Calculated properties

HISS+SOC predicts that the (100) facet of triclinic Pb7S2Se2Te3 (P-1) (film thickness 8.9 Å) has a calculated band gap of 0.60 eV.

EAM (force field) predicts that the (001) facet of monoclinic Au2Ni (C2/m) (film thickness 6.7 Å) has a surface energy of 1.06 J/m2.

GGA-PBEsol gives the (100) surface of HgZnSe2 (Pna21) (7.2 Å film) an electron affinity of 4.46 eV.

HSE predicts that tetragonal Cu4Ni5Co (P4/mmm) has a density of states within about 0.2 eV of the Fermi level of 0.365 states/eV per atom, a spin polarisation near the Fermi level of -43.33 % and a largest spin moment on one atom of 2.250 μB.

optB86b-vdW predicts that the (11-20) facet of trigonal Y2CN2O2 (P-3m1) (film thickness 9.2 Å) (remark: doubtful: it includes the strain energy of another functional's geometry) has a surface energy of 1.21 J/m2.

HLE17 predicts that a Ca(Zn)^{0} center in rhombohedral ZnRh3Ca2 (R-3m) (24-atom simulation cell) has a density of states within about 0.4 eV of the Fermi level of 0.589 states/eV per atom.

GGA-PBEsol predicts that a Pd(Cu) center (site 1 of 2) in tetragonal Cu2PtMn (I-4m2) (sublattice concentration 1/16) has a density of states within about 0.4 eV of the Fermi level of 0.283 states/eV per atom, a net spin moment of the cell of 0.045 μB and a largest spin moment on one atom of 3.618 μB.

r²SCAN gives the (10-10) facet of trigonal Fe5Si (P-3m1) (film thickness 13.6 Å) a density of states within about 0.2 eV of the Fermi level of 0.634 states/eV per atom, a spin polarisation near the Fermi level of -34.61 % and a largest spin moment on one atom of 2.847 μB.

BEEF-vdW gives tetragonal Al4Cu5 (I4/mmm) a density of states within about 0.4 eV of the Fermi level of 0.307 states/eV per atom.

r²SCAN predicts that the (100) facet of tetragonal UOS (uranium oxysulfide) (P4/nmm) (film thickness 3.7 Å) (remark: doubtful: it includes the strain energy of another functional's geometry) has a surface energy of 0.48 J/m2.

HSE predicts that Zr4Te3Se (Pm) has a formation energy of -1.13 eV/atom.

r²SCAN+SOC gives tetragonal AlRu3Ta2 (P4/mmm) a density of states within about 0.2 eV of the Fermi level of 0.759 states/eV per atom.

LAK gives trigonal IrAg2F6 (P-31m) a density of states within about 0.4 eV of the Fermi level of 0.405 states/eV per atom, a spin polarisation near the Fermi level of -87.26 % and a largest spin moment on one atom of 0.674 μB.

r²SCAN predicts that the (110) facet of tetragonal MnV2Ti2 (I4/mmm) (film thickness 6.4 Å) (remark: doubtful) has a surface energy of 2.09 J/m2.

rMS-RPBEl predicts that a Pb(i)^{0} center in monoclinic SnPbSSe (P2/m) (32-atom supercell, elemental reference states) (remark: doubtful: it includes the strain energy of another functional's geometry) has a formation energy of 2.63 eV.

r²SCAN predicts that Ta substituting for Nb (site 3 of 7) in Ti3Nb13 (Amm2) (1 in 26) has a lattice constant a of 6.591 Å, a lattice constant b of 9.306 Å, a lattice constant c of 9.308 Å, a mean distance from the doped site to its 8 nearest neighbours of 2.849 Å and a change in volume per atom of -0.026 %.